compound  space group  system  functional  remark  surface energy [J m⁻²]
triclinic Y6NiBr10(001) surface  P-1  film 8.3 angstroms in thickness  LDA  doubtful: it includes the strain energy of another functional's geometry  0.2
rhombohedral ordered In0.75Ga0.25P0.25Sb0.75(11-20) surface  R3m  film 8.8 angstroms in thickness  MACE-MPA-0 (machine-learned potential)  -  0.4
hexagonal LaH3O3(0001) surface  -  film 7.6 angstroms in thickness  r2SCAN+D3(BJ)+SOC  -  0.8
hexagonal ordered Ta0.5Nb0.5N(11-20) surface  P-6m2  film 7.3 angstroms in thickness  MACE-MPA-0 (machine-learned potential)  -  2.6
tetragonal TiCo3(100) surface  I4/mmm  film 5.3 angstroms in thickness  PBEsol  -  2.8
tetragonal CoPt8(100) surface  I4/mmm  film 4.1 angstroms in thickness  EAM (force field)  -  2.7
tetragonal ordered In0.8Ga0.2P(100) surface  I-4m2  film 4.1 angstroms in thickness  PBEsol  -  0.6
cubic NbCo2Cu(110) surface  Fm-3m  film 10.2 angstroms in thickness  r2SCAN-L  doubtful: it includes the strain energy of another functional's geometry  2.4
cubic Ti3Ir(110) surface  Fm-3m  film 6.6 angstroms in thickness  PBEsol  -  2.2
tetragonal CaNbRh2(110) surface  P4/mmm  film 11.1 angstroms in thickness  r2SCAN+D3(BJ)  -  1.7
tetragonal AuSn4(110) surface  I41/a  film 6.6 angstroms in thickness  LDA  -  0.6
hexagonal PtNi2Cu3(11-20) surface  P-6m2  film 3.9 angstroms in thickness  HSE06  doubtful: it includes the strain energy of another functional's geometry  1.3